Computed values

r²SCAN+rVV10 gives Na substituting for Al in AlN in F-43m (1 in 27) a total magnetic moment per cell of 2 Bohr magnetons and a maximum atom-resolved spin moment of 0.331 Bohr magnetons. WC gives neutral antisite palladium on the calcium sublattice (Pd(Ca)) in CaPdO3 in Cmcm (cell size N_atoms = 30) a total magnetic moment per cell of 2 Bohr magnetons and a maximum atom-resolved spin moment of 0.907 Bohr magnetons. r²SCAN-L gives a phosphorus-on-magnesium substitution (P(Mg)) in magnesium aluminate (MgAl2O4) in Cmcm (10% P-doped) a total magnetic moment per cell of 1 Bohr magnetons and a maximum atom-resolved spin moment of 0.426 Bohr magnetons. PBEsol+SOC predicts that Mo substituting for Mg in orthorhombic MgSiN2 in Pna21 (1 in 8) has a total magnetic moment per cell of 1.998 Bohr magnetons, a maximum atom-resolved spin moment of 1.415 Bohr magnetons and a maximum magnitude of the site-projected orbital moment of 0.027 Bohr magnetons. r2SCAN gives Ga substituting for Cd (site 2 of 2) in Cd2Zn3Te5 in Cm (1 in 6) a total magnetic moment per cell of 0.926 Bohr magnetons and a maximum atom-resolved spin moment of 0.219 Bohr magnetons. rVV10 gives a bismuth-on-molybdenum substitution (Bi(Mo)) in WMoS2Te2 in R3m (1 in every 4 substituted) (remark: doubtful: the moment doesn't fit the electron count, so bands are partly filled on this k-mesh) a total magnetic moment per cell of 0.556 Bohr magnetons and a maximum atom-resolved spin moment of 0.083 Bohr magnetons. r2SCAN predicts that Re substituting for Mg in Mg2C3 in Pnnm (4.17% Re) has a total magnetic moment per cell of 1 Bohr magnetons. PBEsol gives a tantalum-on-titanium substitution (Ta(Ti)) in Ti2Si3C5 in I-4m2 (1 in every 10 substituted) (remark: doubtful) a total magnetic moment per cell of 0.105 Bohr magnetons and a maximum atom-resolved spin moment of 0.005 Bohr magnetons. LDA predicts that a neutral indium vacancy (V(In)) (site 5 of 6) in In3PAs2 in Cm (cell size N_atoms = 36) (remark: doubtful: the moment doesn't fit the electron count, so bands are partly filled on this k-mesh) has a total magnetic moment per cell of 1.174 Bohr magnetons and a maximum atom-resolved spin moment of 0.335 Bohr magnetons. PBEsol predicts that a neutral carbon vacancy (V(C)) in RbAmCO5 in P6_3/mmc (cell size N_atoms = 48) has a total magnetic moment per cell of 20 Bohr magnetons and a maximum atom-resolved spin moment of 3.170 Bohr magnetons. r2SCAN predicts that In substituting for Pb in CsNaPbF6 in P312 (25% In) has a total magnetic moment per cell of 1 Bohr magnetons and a maximum atom-resolved spin moment of 0.155 Bohr magnetons. PBEsol gives a copper-on-magnesium substitution (Cu(Mg)) (site 1 of 2) in ordered Mg0.4Cd0.6S in R3m (1 in every 8 substituted) a total magnetic moment per cell of 0.993 Bohr magnetons and a maximum atom-resolved spin moment of 0.342 Bohr magnetons. PBEsol gives a neutral oxygen vacancy (V(O)) (site 1 of 3) in iron(II) sulfate (FeSO4) in Pmn2_1 (cell size N_atoms = 24) (remark: not the ground state) a total magnetic moment per cell of 16 Bohr magnetons and a maximum atom-resolved spin moment of 3.491 Bohr magnetons. r2SCAN predicts that Tl substituting for Hg in Rb6HgS4 in P63mc (1 in 4) has a total magnetic moment per cell of 1 Bohr magnetons and a maximum atom-resolved spin moment of 0.176 Bohr magnetons. optB88-vdW gives a tungsten-on-zirconium substitution (W(Zr)) in baddeleyite (zirconium dioxide) (1 in every 8 substituted) a total magnetic moment per cell of 2 Bohr magnetons. PBEsol predicts that a bismuth-on-tellurium substitution (Bi(Te)) (site 2 of 2) in TaTe2H in R3m (1 in every 32 substituted) (remark: doubtful: the moment doesn't fit the electron count, so bands are partly filled on this k-mesh) has a total magnetic moment per cell of 0.500 Bohr magnetons and a maximum atom-resolved spin moment of 0.148 Bohr magnetons. rVV10 gives a neutral hydrogen interstitial defect (H(i)) in AlSCl in P2_1/m (cell size N_atoms = 48) a total magnetic moment per cell of 1 Bohr magnetons and a maximum atom-resolved spin moment of 0.250 Bohr magnetons. r²SCAN+D3(BJ)-ATM gives a neutral Zn vacancy (site 1 of 2) in Cd3Zn2SSe4 in Cm (30-atom cell) (remark: doubtful: the moment doesn't fit the electron count, so bands are partly filled on this k-mesh) a total magnetic moment per cell of 1 Bohr magnetons and a maximum atom-resolved spin moment of 0.153 Bohr magnetons. TASK predicts that Nb substituting for Si (site 1 of 2) in 4H-SiC in P63mc (1 in 16) has a total magnetic moment per cell of 1 Bohr magnetons and a maximum atom-resolved spin moment of 0.689 Bohr magnetons. r2SCAN predicts that molybdenum at a substitutional site (Mo(Se)) in t-selenium (3.7% Mo-doped) (remark: doubtful: the moment doesn't fit the electron count, so bands are partly filled on this k-mesh) has a total magnetic moment per cell of 1 Bohr magnetons and a maximum atom-resolved spin moment of 1.304 Bohr magnetons. r2SCAN predicts that a bismuth-on-tellurium substitution (Bi(Te)) (site 5 of 7) in Cd5Zn2Te7 in R3m (1 in every 21 substituted) (remark: doubtful: the moment doesn't fit the electron count, so bands are partly filled on this k-mesh) has a total magnetic moment per cell of 0.556 Bohr magnetons and a maximum atom-resolved spin moment of 0.140 Bohr magnetons. r2SCAN predicts that a cadmium-on-lithium substitution (Cd(Li)) in layered LiRhO2 (1 in every 13 substituted) (remark: doubtful: the moment doesn't fit the electron count, so bands are partly filled on this k-mesh) has a total magnetic moment per cell of 0.854 Bohr magnetons and a maximum atom-resolved spin moment of 0.077 Bohr magnetons. r2SCAN predicts that O substituting for F (1-fold site) in CsSbF4 in C2 (1 in 16) has a total magnetic moment per cell of 1 Bohr magnetons and a maximum atom-resolved spin moment of 0.189 Bohr magnetons. r2SCAN predicts that a neutral nickel vacancy (V(Ni)) (next to 4 Fe, 4 Ni and 4 Pt) in Fe3Pt2Ni3 in Pmmm (cell size N_atoms = 32) (remark: doubtful) has a total magnetic moment per cell of 48.06 Bohr magnetons.